First-principles data

compound  space group  functional  result
Pd2BaSbP  I4/mmm, #139  r2SCAN  Ba-5d N(EF) per eV per Ba atom 0.25; Pd-4d N(EF) per eV per Pd atom 0.27; Sb-5s N(EF) per eV per Sb atom 0.011; Sb-5p N(EF) per eV per Sb atom 0.45; P-3p N(EF) per eV per P atom 0.41
CoNb2Ti2  I4/mmm, #139  r2SCAN  Ti-3d N(EF) per eV per Ti atom 0.80; Nb-4d N(EF) per eV per Nb atom 0.94; Co-3d N(EF) per eV per Co atom 0.26
GaPt9Ti2  P4/mmm, #123  r2SCAN  Ti-3d N(EF) per eV per Ti atom 0.12; Pt-5d N(EF) per eV per Pt atom 0.42; Ga-4s N(EF) per eV per Ga atom 0.013; Ga-4p N(EF) per eV per Ga atom 0.075
Zn2Ir5GeB2  P4/mbm, #127  r2SCAN  Ir-5d N(EF) per eV per Ir atom 0.14; Zn-3d N(EF) per eV per Zn atom 0.004; Ge-4s N(EF) per eV per Ge atom 0.009; Ge-4p N(EF) per eV per Ge atom 0.066; B-2p N(EF) per eV per B atom 0.054
AgMg2BaGe  I4mm, #107  r2SCAN  Ba-5d N(EF) per eV per Ba atom 0.66; Ag-4d N(EF) per eV per Ag atom 0.030; Ge-4s N(EF) per eV per Ge atom 0.026; Ge-4p N(EF) per eV per Ge atom 0.47
BiSr  C2/m, #12  r2SCAN+rVV10  Sr-4d N(EF) per eV per Sr atom 0.12; Bi-6s N(EF) per eV per Bi atom 0.015; Bi-6p N(EF) per eV per Bi atom 0.26
Ga2AgMg2  P4/mbm, #127  r2SCAN  Ag-4d N(EF) per eV per Ag atom 0.046; Ga-4s N(EF) per eV per Ga atom 0.060; Ga-4p N(EF) per eV per Ga atom 0.50
Ca3MnSc3Se8  R-3m  r2SCAN  Ca-3d N(EF) per eV per Ca atom 0.22; Mn-3d N(EF) per eV per Mn atom 0.044; Sc-3d N(EF) per eV per Sc atom 0.84; Se-4p N(EF) per eV per Se atom 0.025
Pd5SbP  P4/mmm, #123  r2SCAN  Pd-4d N(EF) per eV per Pd atom 0.44; Sb-5s N(EF) per eV per Sb atom 0.092; Sb-5p N(EF) per eV per Sb atom 0.82; P-3p N(EF) per eV per P atom 0.54
Sr2Pt7AlP3  I-4m2  r2SCAN  Sr-4d N(EF) per eV per Sr atom 0.16; Pt-5d N(EF) per eV per Pt atom 0.33; Al-3p N(EF) per eV per Al atom 0.10; P-3p N(EF) per eV per P atom 0.33
Ta4WRh  P4/mmm  r2SCAN  Ta-5d N(EF) per eV per Ta atom 0.53; W-5d N(EF) per eV per W atom 0.42; Rh-4d N(EF) per eV per Rh atom 0.47
Fe5MnHf2B2  P4/mbm, #127  r2SCAN  Hf-5d N(EF) per eV per Hf atom 0.20; Mn-3d N(EF) per eV per Mn atom 0.30; Fe-3d N(EF) per eV per Fe atom 0.73; B-2p N(EF) per eV per B atom 0.099